compound & case & functional & remark & result \\
\hline
thermal ALD of Ir on Ir(211) from IrF6, then H2O & doses: 10 Pa for 2 s then 100 Pa for 10 s, with 5 s purges & a mean-field microkinetic model on optB88-vdW//rev-vdW-DF2 (worse than guessing on published processes) & this model missed its lab check; every site acts as a step edge in the model; saturation is unsure, as dense layers rebuild the surface; no growth of Ir, with solid IrO2 favoured; that may be false, as this functional puts deposition too far uphill & net Ir atom uptake per ALD cycle at 100 °C 0.00 atoms/nm² \\
Ir(CH₂CHCH₂)(CO)₃/SiHCl₃/H₂ thermal ALD process for IrSi on Si-terminated IrSi(011) (b < a < c) & doses: 10 Pa for 2 s then 100 Pa for 10 s then 100 Pa for 10 s, with 5 s purges & a mean-field microkinetic model on optB88-vdW//rev-vdW-DF2 (worse than guessing on published processes) & this model missed its lab check; growth from the precursor alone may be false; the model has no sink for the precursor's carbon, so any that stays limits growth; unlimited, CVD-like growth from an endless supply of gas, off the film's composition, with solid C favoured & net Ir atom uptake per ALD cycle at 300 °C 18 atoms/nm²; net Si atom uptake per ALD cycle at 300 °C 0.89 atoms/nm²; net Ir atom uptake per ALD cycle at 400 °C 640 atoms/nm²; net Si atom uptake per ALD cycle at 400 °C 1.8 atoms/nm² \\